{"formula": "Si(100)-(2×1), with one H on each dimer atom", "case": "etch step (*Si)2(*SiH)Si(OH) + H2O(g) + H2O(g) → (*Si)(*SiH)Si(OH)2 + *SiH + H2O(g) (H2O breaking the Si-Si back bond, with a second H2O as the proton's relay), 1.18 nm² cell", "xc": "r2SCAN+rVV10", "remark": "not checked against measurements", "E_ads of both molecules together before reaction (negative if bound) [eV]": -0.97, "E_rxn, isolated reactants to isolated products [eV]": -0.38, "overall reaction energy at the most favorable site found, separated reactants to separated products [eV]": -0.43, "reaction energy before product desorption, relative to the separated reactants [eV]": -0.79, "E_des of the gaseous product [eV]": 0.42}
{"formula": "the Σ83 (119)[1-10] symmetric tilt grain boundary in fcc Au", "xc": "PBEsol + Landauer transport", "remark": "the same calculation in r2SCAN missed its lab check; may include another fault beside the boundary; a lower structure may exist; may depend on the cell's size", "areal resistance [fΩ m²]": 0.152, "mean electron reflectance [%]": 11.7, "Landauer G/A [×10¹⁵ S/m²]": 0.7708}
{"formula": "polar orthorhombic (Pca21) HfO2 with Ca on 3.12% of the cation sites and compensating vacancies on 1.56% of the O sites", "case": "(111) film at +1% biaxial strain, one quasi-random Hf31CaO63 cell", "xc": "r2SCAN+rVV10", "mean Bader charge on Ca atoms [e]": 1.58, "mean Bader charge on Hf atoms [e]": 2.73, "mean Bader charge on O atoms [e]": -1.37}
{"formula": "missing oxygen atom near the interface of o-Hf0.5Zr0.5O2(100) on a-SiO2", "case": "1.8 Å into the amorphous SiO2 from interface 1, total charge 0, reaction: Si-Si + a free H atom → Si• + H-Si, or a bridge of H", "xc": "RPBE", "remark": "one path at one site in one model; an end point may not be fully relaxed; may include a change elsewhere in the stack; more than one step, with one saddle converged; not checked against measurements", "forward activation energy [eV]": 0.09}
{"formula": "clean Co(0001)", "case": "surface Co atom (bonded to 9 Co, and to 2 Si of the adsorbate; 0.1 Å above the adsorbate-free surface's top heavy atom) beside reacted Si2Cl6 (split into Cl3Si2 (on Co) and 3 × Cl (on Co)), coverage 1.19 per nm²", "xc": "r2SCAN+rVV10", "remark": "other products may be lower", "length of the shortest cobalt–cobalt bond [angstrom]": 2.41, "largest bond length d(Co–Co) [angstrom]": 2.52, "minimum Co–Si bond distance to the adsorbed species [angstrom]": 2.21, "longest Co–Si bond length to the adsorbate [angstrom]": 2.23}
{"formula": "clean W(110)", "case": "bis(ethylcyclopentadienyl)ruthenium adsorbed on a full inhibitor layer of aniline (bound by aniline → C6H6N* + ½ H2; 2.0 per nm²), less one molecule per cell,, 1.48 nm² cell, gas at 10 Pa", "xc": "transition-state theory on optB88-vdW//r2SCAN+rVV10", "remark": "not checked against measurements; with estimated vibrations", "common logarithm of the fraction of sites occupied by the intact molecule at equilibrium at 250 °C, disregarding reactions": 0.0}
{"formula": "CH3NC adsorption on Si-terminated MnP-type RhSi(011), axes ordered b < a < c", "xc": "RPBE//rev-vdW-DF2", "remark": "the same calculation in rev-vdW-DF2 missed its lab check", "formation energy relative to CH4(g), NH3(g) and H2(g) [eV]": 3.72}
{"formula": "CH3C(ads) on Ir(111)", "xc": "rev-vdW-DF2", "remark": "this method missed its lab check", "formation energy referenced to gas-phase CH4 and H2 [eV]": 0.64}
{"formula": "gas-phase reaction Ta(NEt)(OtBu)3 → Ta(NEt)(OH)(OtBu)2 + Me2C=CH2", "xc": "transition-state theory on r2SCAN-D4//PBE0-D3(BJ)", "remark": "not checked against measurements", "log10 of the high-pressure-limit unimolecular rate constant k∞ in s⁻¹ at 200 °C": -9.9, "log10 of the high-pressure-limit unimolecular rate constant k∞ in s⁻¹ at 300 °C": -5.7, "log10 of the high-pressure-limit unimolecular rate constant k∞ in s⁻¹ at 400 °C": -2.8}
{"formula": "Si (Fd-3m) with Al on 1.56% of the Si sites (7.7×10²⁰ cm⁻³)", "case": "periodic array of neutral dopants, at the undoped r2SCAN lattice, no spin-orbit coupling", "xc": "LAK on r2SCAN geometries", "remark": "not checked against measurements", "E_V − E_F (undoped host with the same number of holes in jellium) [eV]": 0.254}
{"formula": "Zr-doped wurtzite AlN with Zr on 12.5% of cation sites and charge-compensating vacancies on 4.17% of cation sites", "case": "stress-free, one quasi-random Al40Zr6N48 cell, single domain", "xc": "r2SCAN+rVV10", "remark": "not checked against measurements", "stiffness matrix element C11 [GPa]": 336, "stiffness matrix element C12 [GPa]": 141, "stiffness matrix element C13 [GPa]": 112, "stiffness matrix element C33 [GPa]": 270, "stiffness matrix element C44 [GPa]": 105}
{"formula": "HF/m-ZrO2(-111) at a coverage of 5.3 HF per nm², starting from the clean surface", "case": "1.33 nm² cell", "xc": "rev-vdW-DF2//r2SCAN+rVV10", "remark": "a rebuilt layer, which a real surface needn't reach", "vacuum-level shift ΔE_vac from the unmodified surface, with the slab-interior potential as reference [eV]": 0.00}
{"formula": "amorphous HfO2 surface with an OH density of 6.7 nm⁻²", "case": "HfCl4 adsorbed on a full inhibitor layer of CF3COOH (bound by CF3COOH + OH* → C2O2F3* + H2O; 4.2 per nm²), less one molecule per cell,, 1.19 nm² cell", "xc": "transition-state theory on ωB97M-V//r2SCAN+rVV10", "remark": "not checked against measurements; one patch of a glass that a learned potential made; with estimated vibrations", "Arrhenius E_des for intact molecular desorption at 250 °C [eV]": 0.87, "log10[k_des,mol (s⁻¹)] at 150 °C": 7.9, "log10[k_des,mol (s⁻¹)] at 250 °C": 9.8, "log10[k_des,mol (s⁻¹)] at 350 °C": 11.2}
{"formula": "amorphous In2O3", "case": "O atom (bonded to 3 In; 3.14 Å from the defect) at interstitial H (charge -1; as a hydroxyl; nearest metals In at 2.7 Å, In at 2.9 Å, In at 2.9 Å, In at 3.0 Å and In at 3.2 Å)", "xc": "DFT-r2SCAN", "remark": "such values missed their lab check; a learned potential made the glass; the structure isn't a minimum in HSE06; it may ionize in a larger cell; metals trap two of the electrons, and in HSE06 such forms are almost never as stable as charge +1; includes a lasting rearrangement of the glass", "C_Q (e²qQ/h) of ¹⁷O [MHz]": 4.10, "quadrupolar asymmetry": 0.16}
{"formula": "alpha-N4Si3", "case": "Nb on the Si site, on the 6c site with 4 N neighbours at a mean 1.74 Å", "xc": "r2SCAN with HSE06 band edges", "remark": "less sure for a partly filled d or f shell; an unsure finite-size correction; the host's gap may be too narrow; this method missed its lab check", "trap level E_t − E_v (3-/-) [eV]": 5.58, "trap depth E_c − E_t (3-/-) [eV]": 0.55}
{"formula": "*Ti(N(CH3)2)2Cl2 + *Al(CH3)3 → *Ti(N(CH3)2)2Cl + *Al(CH3)3Cl on Al3Ti(110) (Al-terminated)", "xc": "rev-vdW-DF2", "remark": "this method missed its lab check; only an estimate, as no saddle converged", "E_a relative to separately adsorbed reactants [eV]": 0.85}
{"formula": "monoclinic (P21/c) Hf0.5Zr0.5O2 with Y on 6.25% of the cation sites, Sc on 6.25% of the cation sites and compensating vacancies on 3.12% of the O sites", "case": "stress-free, one quasi-random Hf14Zr14Y2Sc2O62 cell", "xc": "r2SCAN+rVV10", "mean Bader charge on Y atoms [e]": 2.24, "mean Bader charge on Hf atoms [e]": 2.71, "mean Bader charge on Zr atoms [e]": 2.67, "mean Bader charge on Sc atoms [e]": 2.12, "mean Bader charge on O atoms [e]": -1.36}
{"formula": "YF3(010) slab", "case": "reaction Y* + 3 F* + 2 CH4(g) → Y vacancy + YF(CH3)2(g) + 2 HF(g) at a top Y atom (originally bonded to 8 F), 1.66 nm² cell", "xc": "HSE06-D3(BJ)//r2SCAN+rVV10", "remark": "r2SCAN+rVV10 missed its lab check on which materials etch", "net reaction energy per atom removed [eV]": 11.24}
{"formula": "SiH3N(C(CH3)(NCH(CH3)2))(CH(CH3)2) adsorbed on the (111) surface of NiSi terminated by both Ni and Si", "xc": "rev-vdW-DF2", "remark": "this method missed its lab check on binding energies", "harmonic Gibbs free energy of adsorption at 10 Pa and 200 °C [eV]": 0.21, "harmonic Gibbs free energy of adsorption at 10 Pa and 300 °C [eV]": 0.52, "harmonic Gibbs free energy of adsorption at 10 Pa and 400 °C [eV]": 0.84}
{"formula": "amorphous form of InGaZnO4", "case": "O atom (neighbours Zn at 1.91 Å (which has 4 O), Zn at 1.96 Å (5 O), Zn at 1.99 Å (5 O), Zn at 2.07 Å (4 O)), defect-free, quenched sample 6", "xc": "HSE06 ΔSCF on r2SCAN geometries", "remark": "not checked against measurements; a learned potential made the glass", "core-electron binding energy shift ΔCEBE of O 1s from the O mean in the defect-free film [eV]": 0.02}
{"formula": "adatom on Rh(111)", "case": "reaction RhCl2(CO)* + CO(g) → RhCl2(CO)2* at the added Rh atom (originally bonded to 3 Rh), 1.55 nm² cell", "xc": "rev-vdW-DF2//r2SCAN+rVV10", "remark": "not checked against measurements; a state may be metastable; its electronic state is in doubt; r2SCAN+rVV10's magnetism here may be an artefact", "ligand uptake energy (negative = exothermic) [eV]": -2.28}
{"formula": "the gas-phase dissociative ionization e⁻ + Co(CO)(NO)(CNMe) → Co(CO)(NO)⁺ + CNMe + 2 e⁻", "case": "CNMe: methyl isocyanide", "xc": "B2GP-PLYP-D3(BJ)//ωB97X-D3(BJ)", "remark": "not checked against measurements", "thermodynamic threshold energy at 0 K [eV]": 8.87}
{"formula": "substitutional S on Al sites at the RhAl(110)/O-terminated α-quartz SiO2(0001) coincidence interface", "case": "most stable site, one solute atom per 1.25 nm², matched at 10:6 surface cells, rotated by 0°, SiO2 strained by 0.9% and -1.1%", "xc": "DFT-r2SCAN", "remark": "an idealized interface, with no sites tried inside the SiO2; the partner has distorted; a lower structure may exist", "smallest S-Rh spacing around the S solute [angstrom]": 2.14, "smallest S-O spacing around the S solute [angstrom]": 2.70, "smallest S-Al spacing around the S solute [angstrom]": 2.95, "Bader charge of the S solute [e]": -0.21, "V_Vor(S solute) [Å³]": 16.1}
{"formula": "fcc Cu bicrystal boundary of Σ3 asymmetric tilt type, (331)∥(5 5 11), tilt axis [1-10]", "xc": "r2SCAN + Landauer transport", "remark": "this method missed its lab check", "areal resistance [fΩ m²]": 0.0954, "R̄ (incident from (331) grain) [%]": 10.9, "R̄ (incident from (5 5 11) grain) [%]": 8.74, "Landauer G/A [×10¹⁵ S/m²]": 1.032}